C6H12O6Re2S2 [P-1, triclinic], pressurized to 2 GPa by TASK (remark: doubtful) → mean electron mass 5.98 m_e